Calculated properties

1. orthorhombic barium platinum palladium germanide Ba$_{2}$PtPdGe$_{4}$ (space group #38): MACE-MPA-0 (machine-learned potential) lowest Γ-point phonon frequency excluding acoustic modes (imaginary reported as negative) 23.96 cm-1